We ran DFT (r2SCAN) on Cu3TaSe3S [R3m] and found that its one-dimensional rms displacement of Cu atoms at 0 K is 0.051 angstrom, its one-dimensional rms displacement of Ta atoms at 0 K is 0.030 angstrom, its one-dimensional rms displacement of Se atoms at 0 K is 0.042 angstrom and its one-dimensional rms displacement of S atoms at 0 K is 0.050 angstrom.
We ran r2SCAN+U on KNiAsO4 [R-3] and found that its phonon contribution to the Helmholtz free energy (T = 50 K) is 67 meV per atom, its phonon contribution to the Helmholtz free energy (T = 100 K) is 65 meV per atom, its phonon contribution to the Helmholtz free energy (T = 200 K) is 55 meV per atom, its phonon contribution to the Helmholtz free energy (T = 298 K) is 37 meV per atom, its phonon contribution to the Helmholtz free energy (T = 600 K) is -53 meV per atom and its phonon contribution to the Helmholtz free energy (T = 1000 K) is -227 meV per atom.
When valence-band holes in CdBeSe2 [Pna21] is calculated with HSE06 with spin–orbit coupling, the Seebeck coefficient (1e+18 cm⁻³ doping, 900 K) is 650 μV/K, the Seebeck coefficient (1e+19 cm⁻³ doping, 900 K) is 453 μV/K, the Seebeck coefficient (1e+20 cm⁻³ doping, 900 K) is 262 μV/K and the Seebeck coefficient (1e+21 cm⁻³ doping, 900 K) is 100 μV/K.
We ran DFT (r2SCAN) on CaAl12O19 [P63mc] and found that its powder d_eff is 0.09 pm/V, its maximum second-order NLO coefficient d for co-polarized fundamental and SH waves is 0.10 pm/V and its Miller's delta is 0.010 pm/V.
When MgCdTeSe [R3m] is calculated with DFT (r2SCAN), the Frohlich parameter (hole) is 1.0 and the Frohlich parameter (electron) is 0.50.
When zavaritskite (BiOF) [P4/nmm] is calculated with DFT (r2SCAN), the one-dimensional rms displacement of Bi atoms at 0 K is 0.032 angstrom, the one-dimensional rms displacement of O atoms at 0 K is 0.061 angstrom and the one-dimensional rms displacement of F atoms at 0 K is 0.074 angstrom.
We ran DFT (r2SCAN) on Ba5O(PO4)3 [P63/m] and found that its average phonon frequency of the Ba atoms is 101 cm⁻¹, its average phonon frequency of the P atoms is 628 cm⁻¹ and its average phonon frequency of the O atoms is 443 cm⁻¹.
When CaScPt2 [P4/mmm] is calculated with PBEsol with spin–orbit coupling, the a-axis resistivity at 300 K is 9.2 uOhm cm and the c-axis resistivity at 300 K is 9.3 uOhm cm.
We ran r2SCAN+rVV10 on Ga7AlSb8 [F-43m] and found that its one-dimensional rms displacement of Ga atoms at 0 K is 0.045 angstrom, its one-dimensional rms displacement of Al atoms at 0 K is 0.054 angstrom and its one-dimensional rms displacement of Sb atoms at 0 K is 0.039 angstrom.
We ran DFT (r2SCAN) on C15 ThMg2 and found that its phonon energy at which the cumulative resistivity at 77 K reaches 50% of its total is 6.2 meV.
When HfZr2C3 [P-3m1] is calculated with DFT (r2SCAN), the a-axis plasma energy is 3.4 eV and the c-axis plasma frequency is 3.4 eV.
When Ho6Zn23 [Fm-3m] is calculated with DFT (r2SCAN), the pressure coefficient of the highest-frequency mode is 4.8 cm-1/GPa, the −d ln ω_max/d ln V is 1.80, the minimum of −∂ln ω_i/∂ln V over modes with ω_i ≥ 50 cm-1 is 1.5 and the modulus of volume elasticity is 87 GPa.
We ran DFT (r2SCAN) on the Si 2p photoelectron line of Mn3Si [Fm-3m] (reference: silicon, in space group 227) and found that its binding energy relative to the Fermi level is 99.20 eV, its chemical shift of the core level is 0.41 eV, its core-level shift in the initial-state approximation is 0.49 eV and its core-level shift due to final-state effects is -0.08 eV.
We ran r2SCAN with spin–orbit coupling on BaCuN [C2/c] (remark: The undoped crystal's own electrons and holes change the coefficient by 10 μV/K or more up to 10²⁰ per cm³ at 300 K, up to 10²⁰ at 600 K and up to 10²¹ at 900 K, and the second set's often at heavier doping and lower temperature too. Those values, of which some even have their sign reversed, hang on the gap, and on giving electrons and holes the same relaxation time. r2SCAN can close a real gap. HSE06 gives these bands a gap of 0.55 eV) and found that its intrinsic conductivity normalised by the scattering time τ along the axis of highest σ at 300 K is 2.4 ×10¹⁸ per Ω m s, its intrinsic conductivity normalised by the scattering time τ along the axis of highest σ at 600 K is 5.4 ×10¹⁸ per Ω m s, its intrinsic conductivity normalised by the scattering time τ along the axis of highest σ at 900 K is 8.6 ×10¹⁸ per Ω m s, its undoped electrical conductivity normalised by relaxation time τ (second principal axis, 300 K) is 2.0 ×10¹⁸ per Ω m s, its undoped electrical conductivity normalised by relaxation time τ (second principal axis, 600 K) is 4.5 ×10¹⁸ per Ω m s and its undoped electrical conductivity normalised by relaxation time τ (second principal axis, 900 K) is 7.4 ×10¹⁸ per Ω m s.
When electrons as charge carriers in V2MoO8 [Cmm2] is calculated with HSE06 with spin–orbit coupling, the maximum PF/τ at 300 K with a Seebeck coefficient of at least 100 μV/K in magnitude is 8.3 ×10¹⁰ W/(m K² s).
We ran DFT (r2SCAN) on RbSbBrF3 [P-1] and found that its static k value is 7.5.
We ran DFT (r2SCAN) on scheelite-type ScVO4 and found that its Raman shift of the strongest line is 839 cm⁻¹, its area % of the strongest Raman peak is 31, its Raman scattering efficiency of the most intense mode is 920 ×10⁻⁹ per cm per sr, its Raman scattering efficiency integrated over the whole spectrum is 2900 ×10⁻⁹ per cm per sr and its average high-frequency dielectric constant ε_∞ is 5.53.
We ran HSE06 with spin–orbit coupling on valence-band holes in orthorhombic AgInS2 and found that its Seebeck coefficient (1e+18 cm⁻³ doping, 900 K) is 731 μV/K, its Seebeck coefficient (1e+19 cm⁻³ doping, 900 K) is 533 μV/K, its Seebeck coefficient (1e+20 cm⁻³ doping, 900 K) is 337 μV/K and its Seebeck coefficient (1e+21 cm⁻³ doping, 900 K) is 155 μV/K.
When electrons as charge carriers in beta-WP2 is calculated with r2SCAN with spin–orbit coupling (remark: The undoped crystal's own electrons and holes change the coefficient by 10 μV/K or more up to 10²¹ per cm³ at 300 K, up to 10²¹ at 600 K and up to 10²¹ at 900 K, and the second set's often at heavier doping and lower temperature too. Those values, of which some even have their sign reversed, hang on the overlap, and on giving electrons and holes the same relaxation time. r2SCAN can close a real gap. HSE06 gives these bands no gap), the peak relaxation-time-normalized power factor at 600 K is 0.043 ×10¹⁰ W/(m K² s) and the peak relaxation-time-normalized power factor at 900 K is 0.52 ×10¹⁰ W/(m K² s).
We ran DFT (r2SCAN) on CaScS2F [P4/nmm] and found that its static k value is 17.6.
We ran DFT (r2SCAN) on D03 PrMg3 and found that its superconducting critical temperature T_c at μ* = 0.10 without 4f magnetic moments is 0.00 K and its superconducting critical temperature T_c at μ* = 0.16 without 4f magnetic moments is 0.00 K.
When Ba2InO3Cl [P4/nmm] (at 300 K) is calculated with DFT (r2SCAN), the v_median of heat carriers along the axis of smallest κ is 1.3 km/s and the median lifetime of heat-carrying phonons along the direction of lowest thermal conductivity is 14 ps.
We ran DFT (r2SCAN) on tetragonal Mo5Si3 [I4/mcm] and found that its superconducting gap parameter Δ is 0.20 meV, its relative variation of the superconducting energy gap Δ is 40 %, its λ_L is 70 nm, its coherence length ξ is 260 nm, its phonon-enhanced Sommerfeld coefficient is 13 mJ/(K² mol of formula units) and its spin-summed density of states at the Fermi energy is 0.48 per eV per atom.
When SrAl2Si2 [P-3m1] is calculated with DFT (r2SCAN) (remark: without LO-TO splitting), the highest optical phonon frequency at Γ is 372 cm⁻¹.